compound & case & functional & remark & d_min(Co-Co) in the cluster [Å] & closest contact with a surface Te atom [Å] & cluster net charge from Bader analysis [e] & μ_spin(cluster), Hirshfeld [μ_B] & adhesion energy relative to the free cluster frozen in its supported geometry (positive = bound) [eV] \\
\hline
a 6-atom Co cluster on monolayer MoTe2 & lowest flat-lying form & r2SCAN+rVV10 & the flat form isn't level & 2.28 & 2.46 & 0.33 & 11.7 & 4.45 \\